Computed values

| formula | space group | system | theory | remark | result | lab value |
|---|---|---|---|---|---|---|
| MgTiCu₄ | P4/mmm, no. 123 | neutral Ti-site vacancy, 24-atom host supercell | MS1 | doubtful | total spin moment m_s of the cell 1.406 μB | - |
| BaIrO5 | P-1 | (001) surface, 13.2 Å film | DFT-r2SCAN | - | mean nearest-neighbour distance 1.954 Å; slab thickness d between the centres of the outermost atoms 11.55 Å; shortest interatomic contact 1.792 Å | - |
| CuPtSb | F-43m | - | DFT-HSE06 | - | N(E) within ~0.4 eV of E_F 0.387 states/eV per atom | - |
| ordered Hf₀.₅Zr₀.₅S₃ | Pm, no. 6 | - | DFT (LDA) | - | m_e* 0.69 m_0 | - |
| ZrTiAg | - | (101)-oriented film, ≈10-Å-thick layer | DFT-PBEsol | - | work function φ 3.87 eV | - |
| Zr₃GeO₈ | I4̄2m, no. 121 | Mo dopant on a Zr site (8-fold site), substitution level 1/6 | DFT-r2SCAN | - | theoretical width of the largest electronic gap close to E_F 1.444 eV; theoretical energy gap between occupied and unoccupied states 1.444 eV | - |
| PtPd₂Te₆ | - | (112̄0)-oriented film, approximately 10 Å in thickness, {10-10}-oriented with respect to the parent hexagonal axes | DFT-r2SCAN | - | work function φ 4.88 eV | - |
| NbVMo₃(0 0 1) surface | Cmcm, no. 63 | thickness t = 4.4 Å | DFT-PBEsol | - | surface energy σ 2.92 J/m² | - |
| Ni₁₂Sn₃Bi | P4/mmm, no. 123 | Zn dopant on a Ni site (site 3 of 5), doped with 8.33% zinc | DFT-r2SCAN | - | unit-cell parameter a 3.766 Å; mean distance between the dopant and its 12 nearest neighbours 2.629 Å; relative variation of the volume per atom 2.053 % | - |
| Y₂ScIrGa₃SnGe | Pm, no. 6 | - | DFT-r2SCAN | - | N(E) within ~0.4 eV of E_F 0.303 states/eV per atom; G_H 58.96 GPa; Hill-averaged Young's modulus 146.1 GPa; excess enthalpy over a mechanical mixture of Amm2 Y₂ScIrGa₃Ge₂ and Amm2 Y₂ScIrGa₃Sn₂ 9.367 meV/atom; ν_VRH 0.239; isotropic aggregate V_P 4.770 km s⁻¹ | - |
| Rb₂NaIrCl₆ | P3̄m1, no. 164 | - | DFT-HSE06 | - | theoretical minimum direct energy gap 3.738 eV | - |
| NbIr | P21/m | (001) surface, 19.5 Å film | DFT-HSE06 | doubtful: it includes the strain energy of another functional's geometry | surface energy σ 2.40 J/m² | - |
| MnCo₃Ga₄ | P4/mmm, no. 123 | Ir dopant on a Co site (8-fold site), substitution level 1/12 | DFT-r2SCAN | doubtful | mean distance between the dopant and its 8 nearest neighbours 2.552 Å | - |
| KV3Sb5 | P6/mmm | Si substituting for Sb (3-fold site), 1 in 15 | r²SCAN+SOC | - | energy of substitution 0.40 eV | - |
| ZrSi₂ (zirconium disilicide) | P2₁/m, no. 11 | - | SevenNet-l3i5 (machine-learned potential) | - | G_H 68.98 GPa; Hill-averaged Young's modulus 175.3 GPa; ν_VRH 0.271; isotropic aggregate V_P 6.737 km s⁻¹; shear sound speed (polycrystalline) 3.776 km s⁻¹; θ_D^el 487.9 K | ZrSi2 (Cmcm): Poisson's ratio = 0.22, Debye temperature = 678 K; ZrSi2 (orthorhombic, Cmcm): Young's modulus = 234.8 GPa |
| AuCu₄Zn₄ | I4/mmm, no. 139 | - | DFT-r2SCAN | - | formation energy -0.10 eV/atom | - |
| KSrRhH₆ | F4̄3m, no. 216 | - | DFT-PBEsol | - | average volume per atom 12.5 Å^3/atom | - |
| In₅Ga₂Te₅Se₂ | Cm, no. 8 | Bi dopant on an In site (site 4 of 5), substitution level 1/15 | SOGGA | - | N(E) within ~0.4 eV of E_F 0.418 states/eV per atom | - |
| V₃Mo₄ | R3̄, no. 148 | Cr dopant on a Mo site (next to 2 Mo and 6 V), substitution level 1/16 | SevenNet-l3i5 (machine-learned potential) | - | energy of substitution 0.00 eV | - |
| Na4Al2Sc2Te5Se3 | Cm | - | vdW-DF2 | doubtful: it includes the strain energy of another functional's geometry | excess enthalpy over a mechanical mixture of P2/m Na₂AlScTe₄ and P2/m Na₂AlScSe₄ 19.18 meV/atom | - |
| Ag2ClI | I-42d | - | DFT-r2SCAN | - | average volume per atom 30.8 Å^3/atom | - |
| Ti₄MoBi(1 0 0) surface | C2/m, no. 12 | thickness t = 14.3 Å | DFT-r2SCAN | - | mean nearest-neighbour distance 2.745 Å; slab thickness d between the centres of the outermost atoms 12.61 Å; shortest interatomic contact 2.637 Å | - |
| stannite copper cadmium germanium selenide | - | Sb dopant on a Ge site, substitution level 1/4 | DFT-r2SCAN | - | unit-cell parameter a 5.800 Å; lattice parameter c 11.24 Å; mean distance between the dopant and its 4 nearest neighbours 2.662 Å; relative variation of the volume per atom 2.348 % | - |
| Au₆Cu₅(0 0 1) surface | Immm, no. 71 | thickness t = 5.9 Å | EAM (force field) | - | surface energy σ 1.33 J/m² | - |